| Compound | Symmetry | Case | Functional | Calculated E_g [eV] |
|---|---|---|---|---|
| HfNi3(0001) slab | R-3m | 12.7 Å slab | PBEsol | 0.0 |